DFT results

compound; space group; functional; remark; magnetic moment per atom [μB per atom]
CoCu₃Zr₄; P4/mmm; r2SCAN; the magnetic order is undecided; 0.27
Ag₁₆LuSe₃₂Y₁₅; P1; HSE06; -; 0.00
α-P₂Zn; P4₃2₁2; HSE06; -; 0.00
calcium-ferrite-type FeNaO₄Sn; -; r2SCAN+U; -; 0.00
BeCN₂; I-4m2; r2SCAN; -; 0.00
Ca₅N₆Si₂; C2/m; r2SCAN+rVV10; -; 0.00
Na₁₆NbRb₈Sb₇Se₃₂; I-42m; HSEsol; -; 0.00
ErPPd; Pnma; r2SCAN; 4f moments left out; 0.00
Al₂Au₂Sn; P6₃/mmc; r2SCAN; -; 0.00
AlTa₇; Pm-3; r2SCAN; -; 0.00
CoFe₃Ga; Cm; r2SCAN+rVV10; -; 1.90
Ba₄S₅Sn; R-3m; r2SCAN+rVV10; -; 0.00
SeTeZr; P2₁/m; r2SCAN+rVV10; -; 0.00
MgSnN2; R-3m; r2SCAN+rVV10; -; 0.00
Mo₇S₁₆Ti; Cm; r2SCAN+D4; -; 0.00
BaNi₂Sb₂; C2/m; r2SCAN; -; 0.00
cubic spinel CdIn₂O₄; -; r2SCAN; -; 0.00
In₁₁Nd₅Ni₆; Cmmm; r2SCAN; 4f moments left out; 0.00
Al₃PdTi₂; P6₃/mmc; r2SCAN; -; 0.43
AlGeTe₃; R-3; HSE06; -; 0.00
C₂NbTi₂; C2/c; r2SCAN; -; 0.00
La4Ru; Pbcm; r2SCAN; -; 0.00
LaPm₂Si₄; Immm; r2SCAN; 4f moments left out; 0.00
Bi₄CdSe₇; P-3m1; r2SCAN+rVV10; -; 0.00
AgCu2SbTe4; I-42m; r2SCAN+rVV10; -; 0.00
Ca6MgAg2; Immm; r2SCAN; -; 0.00
Ge₅O₂₄SZn₁₂; P1; r2SCANh; -; 0.00
Al₃Se₄; R-3m; r2SCAN+rVV10; -; 0.00
Ca₃Na₂O₁₀Si₃; C2/c; PBE0; -; 0.00
CaO₆SnTi₂; Pmc2₁; r2SCAN; -; 0.00
MgAl2O4 spinel; Fd-3m; HSE06; -; 0.00
Au₃Zr₂; P4/nmm; r2SCAN+rVV10; the magnetic order is undecided; 0.05